Simulation summary

According to HISS, Mg2Cd2HgS5 in Cm, monoclinic has a calculated band gap of 2.77 eV. According to PET-OMat-S+D3(BJ) (machine-learned potential), a neutral Zn-on-Mg antisite in MgZnSiO4 in Pmc21 (28-atom cell, from the pure elements) has a formation energy of 2.97 eV.